Simulation summary

Within PBEsol ΔSCF on r2SCAN+rVV10 geometries, a C atom (bonded to H and 2 C; one of 4 alike) of intact adsorbed MgCp2 on clean Si(100)-p(2×2) surface with asymmetric dimers (coverage 0.85 per nm²) (remark: its lab check passed, but had no case like this; partly dissociated, with a bond stretched by over 18%; less sure, as electrons probably drifted into a level that the hole pulls down) is found to have a C 1s BE (vs. E_vac of the adsorbate-free surface, one-point calibration to experiment) of 289.32 eV. Within LC-ωPBE-D3(BJ)/SMD//B3LYP-D4, the aqueous cleavage of the Si-N bond of Si(NH2)2F-NHSiH3 (a cluster model of silicon nitride) by water (helped by acetic acid) (3 further explicit waters, etchant at 1 mol/L, associative path) (remark: this method missed its lab check; probably overstates the barrier, as another protonated group would leave first; ωB97M-V's Si-N barriers are far below those from measured etch rates) is found to have a largest free energy barrier at 25 °C measured from the reactants or any preceding on- or off-pathway minimum of 34.8 kJ/mol and a per-bond log10 TST rate (rate in s⁻¹) for 1 M etchant at T = 25 °C of 6.7. a 3-atom Ru cluster on bare NiSi(010), in the setting Pnma, whose b is the shortest axis (lowest form found, including any reaction with the surface) was studied in RPBE (remark: the same calculation in r2SCAN+rVV10 missed its lab check; may include a change of the surface itself; it reacts with the surface, and a lower structure may well be missing; the thin slab distorts; the surface is metastable, as it has a lower form), where its binding energy per atom relative to isolated adatoms (positive = bound) equals 0.02 eV, its E_form per atom (vs. bulk metal) equals -0.38 eV and its average binding energy per atom of the supported cluster, free-atom reference (positive = bound) equals 6.36 eV. Within TASK, a stack of nitrided SiO2 on Si0.75Ge0.25(110) strained to Si (interface 2) (remark: one small model of the interface; the same calculation in HSE06 missed its lab check) is found to have a valence band edge of Si₀.₇₅Ge₀.₂₅ relative to that of amorphous SiO₂ of 3.68 eV and a conduction band step going from Si₀.₇₅Ge₀.₂₅ up to amorphous SiO₂ of 4.00 eV. Within HSE06-D3(BJ) on r2SCAN+rVV10 geometries, one Ne atom on free-standing monolayer 1H-WSe2 with two Se vacancies, one in each face and as close as they can be (remark: r2SCAN+rVV10 missed its lab check on the few such cases measured) is found to have a ΔE_ads in the physisorption well (negative when bound) of -0.054 eV. Boron substituting for oxygen (BO) in bixbyite dysprosia was studied in r2SCAN with HSE06 band edges (remark: an unsure finite-size correction; a charge may not be stable), where its E_ZPL (electron capture, initial charge +4) equals 2.84 eV, its dFC (electron capture, initial charge state +4) equals 1.44 eV and its photoluminescence linewidth at 300 K for recombination of a conduction-band electron with the defect in charge state +4 equals 0.67 eV. gaseous VEtCl3 (name: trichloro(ethyl)vanadium) was studied in ωB97M-V//ωB97X-D3(BJ), where its V 3d weight in the hole orbital created by vertical ionization equals 76 %, its Cl 3p weight in the hole orbital created by vertical ionization equals 19 % and its rms radius of the hole orbital for vertical ionization equals 1.3 Å. Within transition-state theory on rev-vdW-DF2//r2SCAN+rVV10, the reaction [C2H5O]* + HfCl4 → Cl* + [C2H5O]HfCl3 at a full inhibitor layer of ethanol (bound by EtOH + OH* → C2H5O* + H2O; 5.9 per nm²) on a-HfO₂ slab with 6.7 surface OH per nm² (1.19 nm² cell, gas at 10 Pa) (remark: not checked against measurements; from a constrained structure, not a true saddle; in the adsorbed product the ligand only bridges to the surface; one patch of a glass that a learned potential made; the top may be a constrained point on the way into the layer; with estimated vibrations) is found to have a base-10 logarithm of the per-site net rate in s⁻¹ at 150 °C, assuming no competing reactions of -4.0, a base-10 logarithm of the per-site net rate in s⁻¹ at 250 °C, assuming no competing reactions of -3.3 and a base-10 logarithm of the per-site net rate in s⁻¹ at 350 °C, assuming no competing reactions of -2.9.